Calculated properties

Calculations on a Si atom (bonded to 3 O at 1.60 to 1.62 Å and 1 Cl at 2.03 Å; bonded to the added Cl; 3.2 Å into the amorphous SiO2 from the interface) at a Si dangling bond (backed by three O) with added Cl (charge 0; 2.9 Å into the amorphous SiO2 from the interface) in a stack of SiO$_{2}$ layer on the (001) surface of silicon with r2SCAN ΔSCF on HSE06 geometries (remark: atoms' shifts narrowly missed their lab check; one small model of the interface; the frozen core made Si's shifts 12% too large in test molecules) yield a Si 2p BE shift vs. the same atom without the defect of 0.86 eV.